Computed values

## F adatom on hydroxylated monoclinic HfO2(001) with 7.6 bridging OH per nm², adsorbate surface density 0.95 × 10¹⁸ m⁻²
ωB97M-V//r2SCAN+rVV10 results
remark: not checked against measurements; a bond of the surface opens
ΔE_ads (negative means binding): -2.31 eV
adsorption energy E_ads, with ½ E(F2) as the adsorbate reference: -1.50 eV

## ZrCp(NMe2)3 adsorbed on fluorinated α-Al2O3(0001), with 15.3 bridging F per nm², non-dissociative adsorption, θ = 0.73 nm⁻²
rev-vdW-DF2//r2SCAN+rVV10 results
remark: not checked against measurements
ΔE_ads (negative means binding): -0.50 eV

## AlCl3 adsorbed on α-cristobalite SiO2(101) with 4.9 OCH3 per nm², non-dissociative adsorption, θ = 0.61 nm⁻²
RPBE-D3//r2SCAN+rVV10 results
remark: not checked against measurements; counts from the monomer, though the vapour can be largely dimers; at best metastable, as a reacted form is lower in r2SCAN+rVV10
ΔE_ads (negative means binding): -1.30 eV

## atomic F on NH-precovered Ru(0001) (9.8 NH/nm²), supercell area of 1.02 nm²
RPBE//rev-vdW-DF2 results
remark: the same calculation in rev-vdW-DF2 missed its lab check on clean surfaces; the layer rearranges into a higher form than its reference, and a lower one may exist
binding energy to the surface (negative if bound): -3.64 eV
adsorption energy penalty vs. the clean surface (positive = weaker binding): 0.09 eV

## SiF2(ads) on Si0.5Ge0.5(100)-(2×1)-H, with two H per dimer, one on each atom, non-dissociative adsorption, θ = 0.82 nm⁻²
RPBE-D3//r2SCAN+rVV10 results
remark: not checked against measurements; one random arrangement of the alloy; at best metastable, as a reacted form is lower in r2SCAN+rVV10
ΔE_ads (negative means binding): -0.31 eV

## MoCp(CO)2(NO) adsorbed on Mo(110) precovered with 1.1 (Cp) per nm², supercell area of 1.75 nm²
r2SCAN+rVV10//rev-vdW-DF2 results
remark: the same calculation in rev-vdW-DF2 missed its lab check on clean surfaces; it may split as it lands
binding energy to the surface (negative if bound): -6.87 eV

## SiHI3 surface species on C54-TiSi2(131) with Si and Ti in the outermost layer (axis lengths a < b < c)
optB88-vdW//rev-vdW-DF2 results
remark: the same calculation in rev-vdW-DF2 missed its lab check; an adsorbate has partly split; some starts fell apart, so it may be short-lived
binding energy to the surface (negative if bound): -2.60 eV
formation energy relative to HI(g), SiH4(g) and H2(g): -4.66 eV

## N2O adsorbed on bare β-Ga2O3(010), coverage 0.73 per nm², intact
HSE06-D3//r2SCAN+rVV10 results
remark: the surface is metastable, as it has a lower form
ΔE_ads (negative means binding): -0.60 eV